| Crystal | Symmetry | System | Functional | Result |
|---|---|---|---|---|
| CuGa₃Bi₂Se₂ | P4̄m2, no. 115 | - | GGA-PBEsol | incompressibility 52 GPa |
| SrCuIn₂Sn | I4mm, no. 107 | in the SrAgIn₂Sn lattice | r²SCAN | average DOS within approximately ±0.2 eV of the Fermi level 0.214 states/eV per atom; intraband plasma frequency ω_p (isotropic average) 4.023 eV; ab-plane unscreened plasma frequency 4.655 eV; ω_p ∥ c 2.280 eV; ρ_0λ averaged over transport directions 29.45 10⁻¹⁶ Ω m²; resistivity–mean free path product in the basal plane 22.33 10⁻¹⁶ Ω m² |
| InAl₇N₅As₃ | Pm, no. 6 | - | AM05 | V/N 15 Å³ per atom |
| TiPtAuLi | I4̄m2, no. 119 | - | GGA-PBEsol | V/N 15 Å³ per atom |
| TaPd5 | Cmmm | +0.8% biaxial strain in the (010) plane | GGA-PBEsol | average DOS within approximately ±0.2 eV of the Fermi level 0.524 states/eV per atom; strain energy 1.471 meV atom⁻¹; mean biaxial stress (tension positive) 2.046 GPa |
| Mg₃Au₂Zn | P4/mmm, no. 123 | - | LDA (VWN) | average DOS within approximately ±0.2 eV of the Fermi level 0.278 states/eV per atom |
| Zr2N2S | P-3m1 | - | HLE17 | theoretical direct band gap 2.020 eV |
| Ag₄Zn | Immm, no. 71 | - | HSE | frequency of the lowest Γ-point optical mode (negative values denote imaginary frequencies) 45.17 cm-1 |
| TiPdGe | P6₃/mmc, no. 194 | - | PET-OMAD-S (machine-learned potential) | modulus of rigidity (Hill average) 60.76 GPa; Young's modulus (Voigt–Reuss–Hill average) 161.9 GPa; C11 279.9 GPa; C12 156.4 GPa; C13 97.15 GPa; C33 218.6 GPa |
| nickel monoselenide | P4₂/mmc, no. 131 | - | GGA-PBEsol | average DOS within approximately ±0.4 eV of the Fermi level 0.766 states/eV per atom; maximum zone-centre phonon frequency ω_max of the modelled cell 316.2 cm-1 |
| MnP-type nickel monogermanide | - | under biaxial strain of -2% in the (001) plane | HSE | frequency of the lowest Γ-point optical mode (negative values denote imaginary frequencies) 109.0 cm-1 |
| YAg₂Ga₂ | Fmmm, no. 69 | - | GGA-PBEsol | average DOS within approximately ±0.4 eV of the Fermi level 0.509 states/eV per atom; maximum zone-centre phonon frequency ω_max of the modelled cell 258.7 cm-1 |
| Ta₂Se₃ | P2₁/m, no. 11 | under biaxial strain of +1.2% in the (100) plane | GGA-PBEsol | V/N 20 Å³ per atom |
| Al2PAs | P-4m2 | -3% biaxial strain in the (110) plane, other dimensions held | r²SCAN | strain energy 24.52 meV atom⁻¹; mean biaxial stress (tension positive) -6.418 GPa |
| V₅Co | Cmmm, no. 65 | - | HSE | theoretical bandgap energy 0.0 eV |
| potassium bisulfide | P2₁/m, no. 11 | under biaxial strain of -1.2% in the (001) plane | BEEF-vdW | V/N 24 Å³ per atom |